Simulation summary

## ThNiS₂ (space group P3m1)
DFT-r2SCAN results
magnetic moment per atom: 0.00 Bohr magnetons per atom

## KLiTiS3 (space group C2/c)
DFT-r2SCAN results
magnetic moment per atom: 0.00 Bohr magnetons per atom